DFT results

With DFT (PBEsol), we obtain for La2TaNb3Co4 [C222] a cell volume per atom of 18.2 Å³ per atom.
With DFT-LDA, we obtain for Si2Te3S [Cm] a cell volume per atom of 30.8 Å³ per atom.
Calculations on tetragonal Na₂SrSiO₄ [I4̄2m] with DFT-LDA yield a cell volume per atom of 12.5 Å³ per atom.
With DFT-LDA, we obtain for B3AlN2As2 [Cm] a cell volume per atom of 10.6 Å³ per atom.
With DFT (PBEsol), we obtain for orthorhombic ordered K₁.₅Li₀.₅O [Ibam] a cell volume per atom of 19.3 Å³ per atom.
With r²SCAN+D3(BJ), we obtain for Hf4TiS6Se4 [P3m1] (-1% uniaxial strain along [1-100]) a cell volume per atom of 22.7 Å³ per atom.
Calculations on NbIrZn [Cmcm] with MACE-MPA-0 (machine-learned potential) yield a cell volume per atom of 16.1 Å³ per atom.
Calculations on rhombohedral Rb₂ScInBr₆ [R3̄] with r²SCAN+D3(BJ)-ATM+SOC yield a cell volume per atom of 35.8 Å³ per atom.
Calculations on Fe2CoIr6 [P-31m] (+4.5% biaxial strain in the (0001) plane) with optB88-vdW yield a cell volume per atom of 14.6 Å³ per atom.
With r2SCAN meta-GGA, we obtain for BaCuCrAs2 [I-4m2] a cell volume per atom of 22.1 Å³ per atom.
Calculations on β-Nb₂C with DFT-LDA yield a cell volume per atom of 13.5 Å³ per atom.
With DFT (PBEsol), we obtain for tetragonal GaAl₂As₃ [I4̄m2] a cell volume per atom of 22.8 Å³ per atom.
Calculations on trigonal KCdSbCl₆ [P312] with DFT (PBEsol) yield a cell volume per atom of 30.5 Å³ per atom.
With DFT (PBEsol), we obtain for monoclinic Ba₉TeSe₂ [C2/m] a cell volume per atom of 51.5 Å³ per atom.
With TM, we obtain for Hf4RhAg [P4/mmm] a cell volume per atom of 19.2 Å³ per atom.
Calculations on MgCuSi [P4/nmm] with OFR2 yield a cell volume per atom of 15.4 Å³ per atom.